Simulation summary

## amorphous Zn30Sn28In24Ga18 oxide
r2SCAN+rVV10 results
remark: a learned potential made the glass; this method failed its lab check; its conductivities tend to be low
Allen–Feldman thermal conductivity κAF at T = 100 K: 0.460 W m-1 K-1
Allen–Feldman thermal conductivity κAF at T = 150 K: 0.606 W m-1 K-1
Allen–Feldman thermal conductivity κAF at T = 200 K: 0.706 W m-1 K-1
Allen–Feldman thermal conductivity κAF at T = 250 K: 0.776 W m-1 K-1
Allen–Feldman thermal conductivity κAF at T = 400 K: 0.882 W m-1 K-1
Allen–Feldman thermal conductivity κAF at T = 500 K: 0.914 W m-1 K-1

## amorphous Ta54Ti36Bi10 oxide
r2SCAN+rVV10 results
remark: a learned potential made the glass; this method failed its lab check; its conductivities tend to be low
Allen–Feldman thermal conductivity κAF at T = 100 K: 0.369 W m-1 K-1
Allen–Feldman thermal conductivity κAF at T = 150 K: 0.518 W m-1 K-1
Allen–Feldman thermal conductivity κAF at T = 200 K: 0.629 W m-1 K-1
Allen–Feldman thermal conductivity κAF at T = 250 K: 0.710 W m-1 K-1
Allen–Feldman thermal conductivity κAF at T = 400 K: 0.848 W m-1 K-1
Allen–Feldman thermal conductivity κAF at T = 500 K: 0.893 W m-1 K-1

## glassy Zr31Hf2.3O66.7
r2SCAN+rVV10 results
remark: a learned potential made the glass; this method failed its lab check; its conductivities tend to be low
Allen–Feldman thermal conductivity κAF at T = 600 K: 1.21 W m-1 K-1

## amorphous Ge21Se79
r2SCAN+rVV10 results
remark: a learned potential made the glass; this method failed its lab check; its conductivities tend to be low
Allen–Feldman thermal conductivity κAF at T = 100 K: 0.118 W m-1 K-1
Allen–Feldman thermal conductivity κAF at T = 150 K: 0.125 W m-1 K-1
Allen–Feldman thermal conductivity κAF at T = 200 K: 0.128 W m-1 K-1
Allen–Feldman thermal conductivity κAF at T = 250 K: 0.130 W m-1 K-1
Allen–Feldman thermal conductivity κAF at T = 400 K: 0.132 W m-1 K-1
Allen–Feldman thermal conductivity κAF at T = 500 K: 0.132 W m-1 K-1

## amorphous Hf64Sc28Zr8 oxynitride with 22% N
r2SCAN+rVV10 results
remark: a learned potential made the glass; this method failed its lab check; its conductivities tend to be low
Allen–Feldman thermal conductivity κAF at T = 100 K: 0.407 W m-1 K-1
Allen–Feldman thermal conductivity κAF at T = 150 K: 0.570 W m-1 K-1
Allen–Feldman thermal conductivity κAF at T = 200 K: 0.693 W m-1 K-1
Allen–Feldman thermal conductivity κAF at T = 250 K: 0.782 W m-1 K-1
Allen–Feldman thermal conductivity κAF at T = 400 K: 0.923 W m-1 K-1
Allen–Feldman thermal conductivity κAF at T = 500 K: 0.966 W m-1 K-1

## glassy La2Hf2O7
r2SCAN+rVV10 results
remark: a learned potential made the glass; this method failed its lab check; its conductivities tend to be low
Allen–Feldman thermal conductivity κAF at T = 600 K: 0.860 W m-1 K-1

## glassy Ti12.8Hf10.1Zr6.2Nb3.6O67.3
r2SCAN+rVV10 results
remark: a learned potential made the glass; this method failed its lab check; its conductivities tend to be low
Allen–Feldman thermal conductivity κAF at T = 600 K: 1.11 W m-1 K-1

## amorphous 97.4SiO₂–2.6La₂O₃ (mol%)
r2SCAN+rVV10 results
remark: a learned potential made the glass; the cells have voids; this method failed its lab check; its conductivities tend to be low
Allen–Feldman thermal conductivity κAF at T = 600 K: 1.04 W m-1 K-1

## glassy SiAsSe (atomic ratio Si:As:Se = 38:29:33)
r2SCAN+rVV10 results
remark: a learned potential made the glass; this method failed its lab check; its conductivities tend to be low
Allen–Feldman thermal conductivity κAF at T = 600 K: 0.184 W m-1 K-1

## glassy GeSeS (atomic ratio Ge:Se:S = 26:52:22)
r2SCAN+rVV10 results
remark: a learned potential made the glass; this method failed its lab check; its conductivities tend to be low
Allen–Feldman thermal conductivity κAF at T = 100 K: 0.123 W m-1 K-1
Allen–Feldman thermal conductivity κAF at T = 150 K: 0.132 W m-1 K-1
Allen–Feldman thermal conductivity κAF at T = 200 K: 0.136 W m-1 K-1
Allen–Feldman thermal conductivity κAF at T = 250 K: 0.138 W m-1 K-1
Allen–Feldman thermal conductivity κAF at T = 400 K: 0.141 W m-1 K-1
Allen–Feldman thermal conductivity κAF at T = 500 K: 0.141 W m-1 K-1

## glassy Hf–Al–La–Zr–O–N (18.2 at.% Hf, 10.3 at.% Al, 5.9 at.% La, 5.1 at.% Zr, 40 at.% O and 20.6 at.% N)
r2SCAN+rVV10 results
remark: a learned potential made the glass; this method failed its lab check; its conductivities tend to be low
Allen–Feldman thermal conductivity κAF at T = 600 K: 0.891 W m-1 K-1

## glassy Si21.4Sr9Al7.1O62.5
r2SCAN+rVV10 results
remark: a learned potential made the glass; this method failed its lab check; its conductivities tend to be low
Allen–Feldman thermal conductivity κAF at T = 600 K: 0.887 W m-1 K-1

## amorphous Si44Ge16Se26Te14
r2SCAN+rVV10 results
remark: a learned potential made the glass; this method failed its lab check; its conductivities tend to be low
Allen–Feldman thermal conductivity κAF at T = 100 K: 0.166 W m-1 K-1
Allen–Feldman thermal conductivity κAF at T = 150 K: 0.184 W m-1 K-1
Allen–Feldman thermal conductivity κAF at T = 200 K: 0.194 W m-1 K-1
Allen–Feldman thermal conductivity κAF at T = 250 K: 0.199 W m-1 K-1
Allen–Feldman thermal conductivity κAF at T = 400 K: 0.206 W m-1 K-1
Allen–Feldman thermal conductivity κAF at T = 500 K: 0.208 W m-1 K-1

## amorphous Zn68In32 oxide
r2SCAN+rVV10 results
remark: a learned potential made the glass; this method failed its lab check; its conductivities tend to be low
Allen–Feldman thermal conductivity κAF at T = 100 K: 0.471 W m-1 K-1
Allen–Feldman thermal conductivity κAF at T = 150 K: 0.604 W m-1 K-1
Allen–Feldman thermal conductivity κAF at T = 200 K: 0.692 W m-1 K-1
Allen–Feldman thermal conductivity κAF at T = 250 K: 0.751 W m-1 K-1
Allen–Feldman thermal conductivity κAF at T = 400 K: 0.839 W m-1 K-1
Allen–Feldman thermal conductivity κAF at T = 500 K: 0.864 W m-1 K-1

## glassy Zn23.5Sn17.7O58.8
r2SCAN+rVV10 results
remark: a learned potential made the glass; this method failed its lab check; its conductivities tend to be low
Allen–Feldman thermal conductivity κAF at T = 600 K: 0.921 W m-1 K-1

## amorphous Al50Si34B16 oxide
r2SCAN+rVV10 results
remark: a learned potential made the glass; this method failed its lab check; its conductivities tend to be low
Allen–Feldman thermal conductivity κAF at T = 100 K: 0.425 W m-1 K-1
Allen–Feldman thermal conductivity κAF at T = 150 K: 0.615 W m-1 K-1
Allen–Feldman thermal conductivity κAF at T = 200 K: 0.753 W m-1 K-1
Allen–Feldman thermal conductivity κAF at T = 250 K: 0.855 W m-1 K-1
Allen–Feldman thermal conductivity κAF at T = 400 K: 1.03 W m-1 K-1
Allen–Feldman thermal conductivity κAF at T = 500 K: 1.09 W m-1 K-1

## glassy GeTeSeS (atomic ratio Ge:Te:Se:S = 16:42:29:13)
r2SCAN+rVV10 results
remark: a learned potential made the glass; this method failed its lab check; its conductivities tend to be low
Allen–Feldman thermal conductivity κAF at T = 600 K: 0.125 W m-1 K-1

## glassy Nb19Ti6.1Al3.4Si2.2O69.3
r2SCAN+rVV10 results
remark: a learned potential made the glass; this method failed its lab check; its conductivities tend to be low
Allen–Feldman thermal conductivity κAF at T = 600 K: 1.05 W m-1 K-1

## glassy Al–Hf–O–N (21.3 at.% Al, 16.1 at.% Hf, 59.5 at.% O and 3.1 at.% N)
r2SCAN+rVV10 results
remark: a learned potential made the glass; this method failed its lab check; its conductivities tend to be low
Allen–Feldman thermal conductivity κAF at T = 600 K: 1.11 W m-1 K-1

## amorphous Ta83Al17 oxide
r2SCAN+rVV10 results
remark: a learned potential made the glass; this method failed its lab check; its conductivities tend to be low
Allen–Feldman thermal conductivity κAF at T = 100 K: 0.346 W m-1 K-1
Allen–Feldman thermal conductivity κAF at T = 150 K: 0.465 W m-1 K-1
Allen–Feldman thermal conductivity κAF at T = 200 K: 0.551 W m-1 K-1
Allen–Feldman thermal conductivity κAF at T = 250 K: 0.615 W m-1 K-1
Allen–Feldman thermal conductivity κAF at T = 400 K: 0.728 W m-1 K-1
Allen–Feldman thermal conductivity κAF at T = 500 K: 0.767 W m-1 K-1

## glassy Hf–Al–Si–Zr–O–N (28.6 at.% Hf, 5.3 at.% Al, 1.9 at.% Si, 1.9 at.% Zr, 41.8 at.% O and 20.6 at.% N)
r2SCAN+rVV10 results
remark: a learned potential made the glass; this method failed its lab check; its conductivities tend to be low
Allen–Feldman thermal conductivity κAF at T = 600 K: 0.958 W m-1 K-1

## amorphous Si72Zr21Al7 oxynitride with 72% N
r2SCAN+rVV10 results
remark: a learned potential made the glass; this method failed its lab check; its conductivities tend to be low
Allen–Feldman thermal conductivity κAF at T = 600 K: 1.31 W m-1 K-1

## glassy Nb20.1Ta5.2Ti3.8O70.9
r2SCAN+rVV10 results
remark: a learned potential made the glass; the cells have voids; this method failed its lab check; its conductivities tend to be low
Allen–Feldman thermal conductivity κAF at T = 100 K: 0.392 W m-1 K-1
Allen–Feldman thermal conductivity κAF at T = 150 K: 0.533 W m-1 K-1
Allen–Feldman thermal conductivity κAF at T = 200 K: 0.631 W m-1 K-1
Allen–Feldman thermal conductivity κAF at T = 250 K: 0.702 W m-1 K-1
Allen–Feldman thermal conductivity κAF at T = 400 K: 0.820 W m-1 K-1
Allen–Feldman thermal conductivity κAF at T = 500 K: 0.859 W m-1 K-1

## glassy GeSbSe (atomic ratio Ge:Sb:Se = 5:39:56)
r2SCAN+rVV10 results
remark: a learned potential made the glass; this method failed its lab check; its conductivities tend to be low
Allen–Feldman thermal conductivity κAF at T = 100 K: 0.148 W m-1 K-1
Allen–Feldman thermal conductivity κAF at T = 150 K: 0.158 W m-1 K-1
Allen–Feldman thermal conductivity κAF at T = 200 K: 0.162 W m-1 K-1
Allen–Feldman thermal conductivity κAF at T = 250 K: 0.164 W m-1 K-1
Allen–Feldman thermal conductivity κAF at T = 400 K: 0.166 W m-1 K-1
Allen–Feldman thermal conductivity κAF at T = 500 K: 0.167 W m-1 K-1

## glassy Ti15.7Hf9Ta7.4O67.9
r2SCAN+rVV10 results
remark: a learned potential made the glass; this method failed its lab check; its conductivities tend to be low
Allen–Feldman thermal conductivity κAF at T = 600 K: 1.04 W m-1 K-1

## glassy GeSbTeSe (atomic ratio Ge:Sb:Te:Se = 39:19:22:20)
r2SCAN+rVV10 results
remark: a learned potential made the glass; this method failed its lab check; its conductivities tend to be low
Allen–Feldman thermal conductivity κAF at T = 100 K: 0.157 W m-1 K-1
Allen–Feldman thermal conductivity κAF at T = 150 K: 0.165 W m-1 K-1
Allen–Feldman thermal conductivity κAF at T = 200 K: 0.168 W m-1 K-1
Allen–Feldman thermal conductivity κAF at T = 250 K: 0.169 W m-1 K-1
Allen–Feldman thermal conductivity κAF at T = 400 K: 0.171 W m-1 K-1
Allen–Feldman thermal conductivity κAF at T = 500 K: 0.171 W m-1 K-1

## amorphous Al34Sn32In20Ga14 oxide
r2SCAN+rVV10 results
remark: a learned potential made the glass; this method failed its lab check; its conductivities tend to be low
Allen–Feldman thermal conductivity κAF at T = 600 K: 0.960 W m-1 K-1

## glassy Zr24.4Ta7.7O67.9
r2SCAN+rVV10 results
remark: a learned potential made the glass; this method failed its lab check; its conductivities tend to be low
Allen–Feldman thermal conductivity κAF at T = 100 K: 0.447 W m-1 K-1
Allen–Feldman thermal conductivity κAF at T = 150 K: 0.636 W m-1 K-1
Allen–Feldman thermal conductivity κAF at T = 200 K: 0.774 W m-1 K-1
Allen–Feldman thermal conductivity κAF at T = 250 K: 0.873 W m-1 K-1
Allen–Feldman thermal conductivity κAF at T = 400 K: 1.03 W m-1 K-1
Allen–Feldman thermal conductivity κAF at T = 500 K: 1.08 W m-1 K-1

## amorphous Si68Ca32 oxynitride with 58% N
r2SCAN+rVV10 results
remark: a learned potential made the glass; this method failed its lab check; its conductivities tend to be low
Allen–Feldman thermal conductivity κAF at T = 600 K: 1.20 W m-1 K-1

## glassy La19.8Hf16.8O63.4
r2SCAN+rVV10 results
remark: a learned potential made the glass; this method failed its lab check; its conductivities tend to be low
Allen–Feldman thermal conductivity κAF at T = 100 K: 0.406 W m-1 K-1
Allen–Feldman thermal conductivity κAF at T = 150 K: 0.537 W m-1 K-1
Allen–Feldman thermal conductivity κAF at T = 200 K: 0.629 W m-1 K-1
Allen–Feldman thermal conductivity κAF at T = 250 K: 0.692 W m-1 K-1
Allen–Feldman thermal conductivity κAF at T = 400 K: 0.786 W m-1 K-1
Allen–Feldman thermal conductivity κAF at T = 500 K: 0.813 W m-1 K-1

## glassy Hf28.2Lu6.2O65.6
r2SCAN+rVV10 results
remark: a learned potential made the glass; this method failed its lab check; its conductivities tend to be low
Allen–Feldman thermal conductivity κAF at T = 600 K: 0.995 W m-1 K-1

## glassy Sn23.1Ga9.7Zn3.2O64
r2SCAN+rVV10 results
remark: a learned potential made the glass; this method failed its lab check; its conductivities tend to be low
Allen–Feldman thermal conductivity κAF at T = 100 K: 0.444 W m-1 K-1
Allen–Feldman thermal conductivity κAF at T = 150 K: 0.599 W m-1 K-1
Allen–Feldman thermal conductivity κAF at T = 200 K: 0.707 W m-1 K-1
Allen–Feldman thermal conductivity κAF at T = 250 K: 0.783 W m-1 K-1
Allen–Feldman thermal conductivity κAF at T = 400 K: 0.903 W m-1 K-1
Allen–Feldman thermal conductivity κAF at T = 500 K: 0.939 W m-1 K-1